Simulation summary

interstitial Si in amorphous Ni₅₀Zr₅₀, largest-void insertion with ionic relaxation, mean of the per-site values
functional: r2SCAN meta-GGA
remark: a learned potential made the glass
Bader partial charge of silicon at rest, not at the saddle point: -0.95 e
QTAIM atomic volume of Si at the equilibrium position: 17.9 Å3
μ(Si) at the equilibrium site: 0 μ_B
d_min(Si–X) at rest, X = any neighbouring atom: 2.25 Å

BN (F4̄3m), nearest-neighbor S_{N}–Si_{B} pair, charge 0, atom: Si with 3 N at 1.64 to 1.74 Å, 1 B at 1.92 Å and 1 S at 2.12 Å, part of the defect
functional: r2SCAN meta-GGA
ground-state q_Bader(Si): 2.86 e

clean Si₀.₅Ge₀.₅(100)-p(2×2) with buckled dimers, surface Si atom (bonded to 2 Si and Ge, and to O of the adsorbate; 0.7 Å below the adsorbate-free surface's top heavy atom) beside intact adsorbed H2O2, adsorption density 0.82 nm⁻²
functional: r2SCAN on r2SCAN+rVV10 geometries
remark: one random arrangement of the alloy; at best metastable, as a reacted form is lower
Bader atomic charge q(Si) in the electronic ground state: 0.24 e
Q_Bader of Si (final state, incl. core-hole charge): -0.46 e

Si(100)(2×1) with 0.5 ML OH and 0.5 ML H paired on each dimer, with OH confined to one side of the row, surface Si atom (bonded to H and 2 Si, and to C of the adsorbate; 1.4 Å below the adsorbate-free surface's top heavy atom) beside reacted COS (inserted into a surface Si-Si bond), adsorption density 0.85 nm⁻²
functional: r2SCAN on r2SCAN+rVV10 geometries
remark: the surface is metastable, as it has a lower form; other products may be lower
Bader atomic charge q(Si) in the electronic ground state: 1.34 e
Q_Bader of Si (final state, incl. core-hole charge): 0.08 e

bare r-TiO₂(110) (rutile phase), Si atom (in SiH3; bonded to 3 H, and to O of the surface) of the adsorbed product of the step SiH3(NiPr2) → SiH3* + NiPr2*, adsorption density 0.87 nm⁻²
functional: r2SCAN on r2SCAN+rVV10 geometries
remark: the product may have lower forms
Bader atomic charge q(Si) in the electronic ground state: 2.77 e
Q_Bader of Si (final state, incl. core-hole charge): 2.25 e
change in adsorbate Bader electron population from the ground state to the core-hole state (overestimates electron transfer): 0.31

gallium phosphide (GaP), nearest-neighbor O_{P}–Si_{Ga} pair, charge 0, atom: Si with 1 O at 1.62 Å and 3 P at 2.26 to 2.37 Å, part of the defect
functional: r2SCAN meta-GGA
ground-state q_Bader(Si): 2.35 e

clean 4H-SiC(112̄0) surface, Si atom (in SiH3; bonded to 3 H, and to C of the surface) of reacted SiH4 (split into SiH3 (on C) and H (on Si)), adsorption density 0.93 nm⁻²
functional: r2SCAN on r2SCAN+rVV10 geometries
remark: other products may be lower
Bader atomic charge q(Si) in the electronic ground state: 2.62 e
Q_Bader of Si (final state, incl. core-hole charge): 1.60 e
change in adsorbate Bader electron population from the ground state to the core-hole state (overestimates electron transfer): 0.82

IrO2 (P42/mnm), Si on Ir's site
functional: r2SCAN meta-GGA
Si Bader charge: 3.29 e
local magnetic moment on Si: 0 μ_B
relaxation volume: -8.5 Å3
shortest silicon-oxygen distance: 1.83 Å

α-cristobalite SiO2(101) with 4.9 single silanols per nm², Si atom (in C6H18ClSb2Si2; bonded to 3 C and Sb; one of 2 alike) of the adsorbed product of the step O-SbCl2* + Sb(SiMe3)3 → O-SbCl(Sb(SiMe3)2)* + SiMe3Cl (earlier: SbCl3 binds at O-H and loses Cl as HCl), coverage 0.61 per nm²
functional: r2SCAN on r2SCAN+rVV10 geometries
remark: the product may have lower forms; less sure, as electrons probably drifted into a level that the hole pulls down
Q_Bader of Si (final state, incl. core-hole charge): 1.28 e
change in adsorbate Bader electron population from the ground state to the core-hole state (overestimates electron transfer): 0.09

clean (100)-oriented TiN surface, Si atom (bonded to Ti of the surface) of intact adsorbed SiI4, adsorption density 0.86 nm⁻²
functional: r2SCAN on r2SCAN+rVV10 geometries
remark: partly dissociated, with a bond stretched by over 18%; at best metastable, as a reacted form is lower
Bader atomic charge q(Si) in the electronic ground state: 0.41 e
Q_Bader of Si (final state, incl. core-hole charge): 0.00 e
change in adsorbate Bader electron population from the ground state to the core-hole state (overestimates electron transfer): 1.05

AlN(101̄0) with 1 ML of OH on Al and 1 ML of H on N (1 ML = one per top-layer atom of that element), Si atom (bonded to 2 H and 2 Cl, and to O of the surface) of intact adsorbed SiH2Cl2, adsorption density 1.08 nm⁻²
functional: r2SCAN on r2SCAN+rVV10 geometries
remark: the surface is metastable, as it has a lower form
Bader atomic charge q(Si) in the electronic ground state: 2.79 e
Q_Bader of Si (final state, incl. core-hole charge): 2.12 e
change in adsorbate Bader electron population from the ground state to the core-hole state (overestimates electron transfer): 0.23

bare Pd(111), Si atom (in Cl3Si; bonded to 3 Cl, and to 3 Pd of the surface) of reacted SiCl4 (split into Cl3Si (on Pd) and Cl (on Pd)), coverage 0.95 per nm²
functional: r2SCAN on r2SCAN+rVV10 geometries
remark: other products may be lower
Bader atomic charge q(Si) in the electronic ground state: 2.18 e
Q_Bader of Si (final state, incl. core-hole charge): 1.36 e
change in adsorbate Bader electron population from the ground state to the core-hole state (overestimates electron transfer): 1.18

β-Ga₂O₃, nearest-neighbor Li_{Ga}–Si_{Ga} pair, charge -1, on the Ga site with 4 O at 1.84 to 1.87 Å and the Ga site with 6 O at 1.94 to 2.07 Å, atom: Si with 4 O at 1.61 to 1.68 Å, part of the defect
functional: r2SCAN meta-GGA
ground-state q_Bader(Si): 3.20 e

β-Si₃N₄, nearest-neighbor Hf_{Si}–V_{N} pair, charge +3, on the N site with 3 Si at 1.73 Å, atom: Si with 3 N at 1.67 to 1.70 Å, 2.7 Å from the defect
functional: r2SCAN meta-GGA
remark: the vacancy's electrons may be shared out unevenly
ground-state q_Bader(Si): 2.92 e
change in Si Bader charge relative to the perfect crystal: -0.16 e

bare Mo(110), Si atom (in CH3Si; bonded to C, and to 4 Mo of the surface) of reacted SiMeCl3 (split into CH3Si (on Mo) and 3 × Cl (on Mo)), coverage 0.89 per nm²
functional: r2SCAN on r2SCAN+rVV10 geometries
remark: other products may be lower
Bader atomic charge q(Si) in the electronic ground state: 0.47 e
Q_Bader of Si (final state, incl. core-hole charge): -0.26 e
change in adsorbate Bader electron population from the ground state to the core-hole state (overestimates electron transfer): 1.39